crystal, symmetry, functional, average bond length from Pd to its 8 closest atoms [Å]
Pd₃Sn₄, C2/m, r²SCAN, 2.796